Calculated properties

* Cl in place of Cu at a Σ5 symmetric tilt grain boundary in FCC Cu (boundary plane (210), tilt axis [001]), 1 Cl per 0.14 nm² of GB, tension ⊥ GB, 0 K, fixed lateral cell, 30-site bicrystal, min. lateral size 3.6 Å, GB–GB distance 12 Å, ε = 0 at the clean bicrystal's length: r2SCAN meta-GGA distance between the Cl-Cu neighbours that the load stretches most (at 0% strain) 2.60 Å, largest interstitial hole radius at 0% strain, measured to the nearest atom centre 2.0 Å